Ti8In2C3N3 (space group P-3m1, no. 164), aluminum substituting for indium (Al_In), 25% Al
functional: hybrid DFT (HSE06)
DOS within ~0.4 eV of E_F: 0.256 states/eV per atom

PtNi5Al6 (space group Cmmm, no. 65), neutral nickel vacancy (V_Ni) (site 2 of 3), 36-atom cell
functional: HISS
DOS within ~0.4 eV of E_F: 0.276 states/eV per atom